DFT results

1. α-Al2O3 [#167], silver substituting for aluminum (Ag_Al), charge -1, spin 1/2, about C1 symmetry, nucleus: Ag with 6 O at 2.02 to 2.31 Å, part of the defect and with the most spin: PBEsol on HSE06 geometries (remark: transition-metal guests' couplings missed their lab check; the orbital term is left out, and may be large) Fermi contact term a for ¹⁰⁷Ag 49.9 MHz, silver-107 anisotropic hyperfine interaction parameter b (with A∥ = a + 2b) -31.1 MHz